With RPBE//rev-vdW-DF2, we obtain for PtF₆ (g) + 3 SiH(CH₃)₃ (g) = Pt (s) + 3 SiF(CH₃)₃ (g) + 3 HF (g) (remark: this method missed its lab check, putting depositions too far uphill) a ZPE-uncorrected reaction energy (electronic energies only) of -12.30 eV, a reaction free energy ΔG(T = 200 °C, pi = 1 bar for each gas) of -13.42 eV, a reaction free energy ΔG(T = 300 °C, pi = 1 bar for each gas) of -13.69 eV and a reaction free energy ΔG(T = 400 °C, pi = 1 bar for each gas) of -13.95 eV. Calculations on a Zn atom (bonded to 3 O and 1 H; to 4 O without the defect; 1.67 Å from the defect) at an O vacancy holding two H (charge 0; as two H on metals; the missing O was bonded to 2 In and 2 Zn; nearest metals In at 2.0 Å, Zn at 2.1 Å, Zn at 2.2 Å, In at 2.9 Å and Ga at 3.1 Å) in amorphous 1:1:4 indium-gallium-zinc oxide with LAK on r²SCAN geometries (remark: such values missed their lab check; a learned potential made the glass) yield a ⁶⁷Zn NMR quadrupolar coupling parameter C_Q of 29.1 MHz.